First-principles data

Si (elemental silicon) (space group Fd-3m), lattice Si atom given an initial recoil energy, bonded to 4 Si, 144-atom cell at 0 K, kicked about 3° off [100], 52° from pointing at a bonded neighbour, on a line that passes 1.9 Å from the Si atom 1.4 Å ahead, one trajectory after a recoil of 15.7 eV / r2SCAN molecular dynamics / excess potential energy over the defect-free crystal at t = 3.26 fs: 0.76 eV / excess potential energy over the defect-free crystal at t = 5.51 fs: 1.95 eV / excess potential energy over the defect-free crystal at t = 7.86 fs: 3.36 eV / excess potential energy over the defect-free crystal at t = 11.67 fs: 5.13 eV / excess potential energy over the defect-free crystal at t = 17.34 fs: 6.03 eV / excess potential energy over the defect-free crystal at t = 24.99 fs: 6.37 eV
SiC (carborundum) (space group P6_3mc), lattice C atom given an initial recoil energy, 4H polytype, on one of the polytype's inequivalent sites, bonded to 4 Si, 192-atom cell at 0 K, kicked along [-0.03 -0.97 1 0.8], 57° from pointing at a bonded neighbour, on a line that passes 1.6 Å from the Si atom 4.1 Å ahead, one trajectory after a recoil of 22.6 eV / r2SCAN molecular dynamics / excess potential energy over the defect-free crystal at t = 24.24 fs: 16.62 eV / excess potential energy over the defect-free crystal at t = 37.08 fs: 19.22 eV / excess potential energy over the defect-free crystal at t = 54.68 fs: 18.89 eV / excess potential energy over the defect-free crystal at t = 82.63 fs: 17.65 eV / excess potential energy over the defect-free crystal at t = 121.73 fs: 17.19 eV / excess potential energy over the defect-free crystal at t = 182.28 fs: 15.79 eV
Si3N4, recoiling Si atom, β-Si3N4 structure, bonded to 4 N, 182-atom cell at 0 K, kicked along [-0.11 -0.13 0.24 1], 23° from pointing at a bonded neighbour, on a line that passes 0.7 Å from the N atom 1.6 Å ahead, one trajectory after a recoil of 56.3 eV / r2SCAN molecular dynamics / excess potential energy over the defect-free crystal at t = 3.44 fs: 12.48 eV / excess potential energy over the defect-free crystal at t = 5.25 fs: 17.70 eV / excess potential energy over the defect-free crystal at t = 7.31 fs: 12.83 eV / excess potential energy over the defect-free crystal at t = 11.27 fs: 17.40 eV / excess potential energy over the defect-free crystal at t = 16.33 fs: 26.18 eV / excess potential energy over the defect-free crystal at t = 24.73 fs: 33.29 eV
Al2O3, recoiling Al atom, corundum structure, bonded to 6 O, 190-atom cell at 0 K, kicked about 3° off [11-20], 29° from pointing at a bonded neighbour, on a line that passes 0.2 Å from the Al atom 4.8 Å ahead, one trajectory after a recoil of 42.8 eV / r2SCAN (remark: not checked against measurements) / trajectory maximum of E_pot − E_pot(perfect crystal): 27.67 eV
MgO (space group Fm-3m), recoiling O atom, bonded to 6 Mg, 184-atom cell at 0 K, kicked about 3° off [111], 53° from pointing at a bonded neighbour, on a line that passes 0.2 Å from the Mg atom 3.6 Å ahead, one trajectory after a recoil of 67.5 eV / r2SCAN molecular dynamics / excess potential energy over the defect-free crystal at t = 2.76 fs: 3.75 eV / excess potential energy over the defect-free crystal at t = 3.96 fs: 6.95 eV / excess potential energy over the defect-free crystal at t = 5.61 fs: 11.61 eV / excess potential energy over the defect-free crystal at t = 8.2 fs: 18.35 eV / excess potential energy over the defect-free crystal at t = 12.21 fs: 34.18 eV / excess potential energy over the defect-free crystal at t = 18.66 fs: 21.55 eV
C (space group Fd-3m), recoiling C atom, bonded to 4 C, 184-atom cell at 0 K, kicked along [-0.04 -0.73 1], 35° from pointing at a bonded neighbour, on a line that passes 0.4 Å from the C atom 2.5 Å ahead, one trajectory after a recoil of 27.1 eV / RPBE on r2SCAN geometries (remark: not checked against measurements) / trajectory maximum of E_pot − E_pot(perfect crystal): 22.53 eV
ordered Si0.5Ge0.5 (space group F-43m), lattice Si atom given an initial recoil energy, bonded to 4 Ge, 144-atom cell at 0 K, kicked about 3° off [111], 3° from pointing at a bonded neighbour, on a line that passes 0.1 Å from the Ge atom 2.4 Å ahead, one trajectory after a recoil of 15.7 eV / HSE06 on r2SCAN geometries (remark: not checked against measurements) / trajectory maximum of E_pot − E_pot(perfect crystal): 13.82 eV
SiO2, recoiling Si atom, α-quartz structure, bonded to 4 O, 180-atom cell at 0 K, kicked along [0.5 0.5 -1 -0.51], 36° from pointing at a bonded neighbour, on a line that passes 0.7 Å from the O atom 3.4 Å ahead, one trajectory after a recoil of 39.1 eV / r2SCAN molecular dynamics / excess potential energy over the defect-free crystal at t = 37.69 fs: 25.79 eV / excess potential energy over the defect-free crystal at t = 54.48 fs: 27.78 eV / excess potential energy over the defect-free crystal at t = 82.16 fs: 29.38 eV / excess potential energy over the defect-free crystal at t = 123.55 fs: 24.64 eV / excess potential energy over the defect-free crystal at t = 183.43 fs: 21.40 eV / excess potential energy over the defect-free crystal at t = 275.5 fs: 19.65 eV
AlN (aluminium nitride) (space group P6_3mc), lattice N atom given an initial recoil energy, wurtzite structure, bonded to 4 Al, 192-atom cell at 0 K, kicked along [0.11 0.08 -0.19 -1], 10° from pointing at a bonded neighbour, on a line that passes 0.3 Å from the Al atom 1.9 Å ahead, one trajectory after a recoil of 51.4 eV / r2SCAN molecular dynamics / excess potential energy over the defect-free crystal at t = 25.98 fs: 30.72 eV / excess potential energy over the defect-free crystal at t = 38.71 fs: 30.68 eV / excess potential energy over the defect-free crystal at t = 60.47 fs: 36.16 eV / excess potential energy over the defect-free crystal at t = 87.43 fs: 28.60 eV / excess potential energy over the defect-free crystal at t = 129.59 fs: 26.07 eV / excess potential energy over the defect-free crystal at t = 196.27 fs: 24.36 eV
Ge (space group Fd-3m), recoiling Ge atom, bonded to 4 Ge, 144-atom cell at 0 K, kicked about 3° off [111], 3° from pointing at a bonded neighbour, on a line that passes 0.1 Å from the Ge atom 2.5 Å ahead, one trajectory after a recoil of 11.9 eV / PBEsol on r2SCAN geometries (remark: not checked against measurements) / trajectory maximum of E_pot − E_pot(perfect crystal): 7.90 eV
HfO2 (hafnium(IV) oxide), lattice O atom given an initial recoil energy, monoclinic baddeleyite structure, axes a < b < c, β = 99°, bonded to 4 Hf, 192-atom cell at 0 K, kicked along [0.17 -1 0.28], 30° from pointing at a bonded neighbour, on a line that passes 1.1 Å from the Hf atom 1.9 Å ahead, one trajectory after a recoil of 35.7 eV / RPBE on r2SCAN geometries (remark: not checked against measurements) / trajectory maximum of E_pot − E_pot(perfect crystal): 23.35 eV